Computed values

With PBEsol+SOC, we obtain for trigonal PdAu2AgIn [P3m1, #156] (fixed CoAu2AgIn cell) a DOS within ~0.2 eV of EF of 0.346 states/eV per atom.